Formula & Symmetry & System & Method & Remark & Result & measured \\
\hline
diamond cubic Si & - & substitutional Mo atom, total magnetic moment 2 μB for q = 0 and 1 μB for q = -1 & HISS & one charge would lose its carrier to a band; this method missed its lab check & (0/−) level relative to the valence band maximum 1.45 eV; (0/−) level's depth below the conduction band minimum -0.03 eV & Si (Fd-3m): defect level above the valence band = 0.3 eV (for Mo, acceptor) \\
cubic diamond (C) & - & substitutional Ca atom & G0W0 from r2SCAN + r2SCAN relaxation energies & the host's gap may be too narrow; a doubtful quasiparticle; not converged with the cell's size; not checked against measurements & (+/0) level relative to the valence band maximum 2.06 eV & - \\
wurtzite AlN & - & Au-for-Al substitution & DD-RSH-CAM & spin-orbit coupling matters here, and is left out; less sure for a partly filled d or f shell & (2+/+) level relative to the valence band maximum 0.36 eV; (2+/+) level's depth below the conduction band minimum 6.04 eV; (+/0) level relative to the valence band maximum 1.79 eV; (+/0) level's depth below the conduction band minimum 4.61 eV; (0/−) level relative to the valence band maximum 2.51 eV; (0/−) level's depth below the conduction band minimum 3.89 eV & - \\
alpha-Ga$_{2}$O$_{3}$ & R$\bar{3}$c, rhombohedral & Li interstitial & HSE06 + a hydrogenic model with r2SCAN's band mass & a lower state may be missing; the host's gap may be too narrow; this method missed its lab check & (+/0) level relative to the valence band maximum 4.62 eV; (+/0) level's depth below the conduction band minimum 0.02 eV & - \\
cubic GaP & - & As interstitial & r2SCAN with HSE06 band edges & a lower state may be missing; a charge may not be stable & (−/3−) level relative to the valence band maximum 2.25 eV; (−/3−) level's depth below the conduction band minimum 0.01 eV & - \\
ordered Hf$_{0.5}$Zr$_{0.5}$O$_{2}$ & P2$_{1}$, monoclinic & Na-for-Zr substitution, ordered phase of the alloy & G0W0 from r2SCAN + r2SCAN relaxation energies & a charge may not be stable; the host's gap may be too narrow; the carriers probably lie mostly on the host's atoms; not converged with the cell's size; not checked against measurements & (0/−) level relative to the valence band maximum 0.66 eV & - \\
beta-Si3N4 & P63/m & vacancy of N next to a vacancy of Si, on the N site with 3 Si neighbours at a mean 1.73 Å, net spin 1 μB at charge -2 and 0 μB at charge -3 & HSE06 & one charge is never the lowest (negative U) & (2−/3−) level relative to the valence band maximum 2.39 eV; (2−/3−) level's depth below the conduction band minimum 3.38 eV & - \\
trigonal LiNbO$_{3}$ & - & Ge-for-Nb substitution & r2SCAN with HSE06 band edges & the host's gap is unsure; the carriers probably lie mostly on the host's atoms; this method missed its lab check & (3+/−) level relative to the valence band maximum 1.28 eV; (3+/−) level's depth below the conduction band minimum 3.75 eV & - \\